* amorphous Al$_{2}$O$_{3}$ surface with an F coverage of 7.2 nm⁻², reaction Al* + 3 F* + H2(g) → Al vacancy + AlHF2(g) + HF(g) at a top Al atom (originally bonded to 2 O and 2 F), 1.11 nm² surface cell: HSE06-D3(BJ)//r²SCAN+rVV10 (remark: r2SCAN+rVV10 missed its lab check on which materials etch; one patch of a glass that a learned potential made; the surface is metastable, as it has a lower form) energy of the overall reaction per atom removed 4.66 eV
* CuCl2(001), reaction Cu* + 2 Cl* + 2 Hacac(g) → Cu vacancy + Cu(acac)2(g) + 2 HCl(g) at a top Cu atom (originally bonded to 4 Cl), 1.67 nm² cell: rev-vdW-DF2//r²SCAN+rVV10 (remark: r2SCAN+rVV10 missed its lab check on which materials etch; a lower magnetic state may exist; its electronic state is in doubt) energy of the overall reaction per atom removed 2.69 eV
* LaF$_{3}$(0001), reaction La* + 3 F* + HCOOH(g) → La vacancy + LaF2(HCOO)(g) + HF(g) at a top La atom (originally bonded to 9 F), 1.33 nm² surface cell: ωB97M-V//r²SCAN+rVV10 (remark: r2SCAN+rVV10 missed its lab check on which materials etch) energy of the overall reaction per atom removed 6.27 eV
* amorphous-phase GaF$_{3}$, reaction Ga* + 3 F* + SiCl4(g) → Ga vacancy + GaF2Cl(g) + SiFCl3(g) at a top Ga atom (originally bonded to 5 F), 1.39 nm² surface cell: r²SCAN+rVV10 (remark: this method missed its lab check on which materials etch; one site of one small amorphous model) energy of the overall reaction per atom removed 2.14 eV
* LiF(100), reaction Li* + F* + Sn(acac)2(g) → Li vacancy + Li(acac)(g) + SnF(acac)(g) at a top Li atom (originally bonded to 5 F), 1.18 nm² cell: r²SCAN+rVV10 (remark: this method missed its lab check on which materials etch) energy of the overall reaction per atom removed 3.24 eV
* Co(0001) with an adatom, reaction Co* + 2 HCl(g) + CO(g) → CoCl2(CO)(g) + H2(g) at the added Co atom (originally bonded to 3 Co), 1.31 nm² cell: RPBE//r²SCAN+rVV10 (remark: not checked against measurements; another spin state is close in energy) energy of the overall reaction per atom removed -0.75 eV
* bulk ZrF4 (C2/c), etch reaction ZrF4(s) + 3 Hhfac(g) → ZrF(hfac)3(g) + 3 HF(g): HSE06-D3(BJ)//r²SCAN+rVV10 (remark: only r2SCAN+rVV10 has a lab check's verdict) energy of the overall reaction per atom removed 1.91 eV
* (10-10) surface of fluorinated wurtzite-type ZnO, 11.9 F atoms/nm², reaction Zn* + 2 F* + SiH4(g) → Zn vacancy + ZnHF(g) + SiH3F(g) at a top Zn atom (originally bonded to 4 F and 1 O), 1.34 nm² surface cell: r²SCAN+rVV10 (remark: this method missed its lab check on which materials etch; the surface is metastable, as it has a lower form) energy of the overall reaction per atom removed 1.86 eV